Y<sub>2</sub>RuIr<sub>3</sub>Ge<sub>4</sub> (space group P-4m2, #115) | DFT-r2SCAN | ε<sub>2</sub>^inter(0.5 eV): 64 | ε<sub>2</sub>^inter(0.75 eV): 34 | ε<sub>2</sub>^inter(1 eV): 32 | ε<sub>2</sub>^inter(1.25 eV): 27 | ε<sub>2</sub>^inter(1.5 eV): 17 | ε<sub>2</sub>^inter(2 eV): 16
Y4Mg3Ru (space group P4/mmm) | DFT-r2SCAN | ε<sub>2</sub>^inter(3 eV): 11 | ε<sub>2</sub>^inter(5 eV): 5.4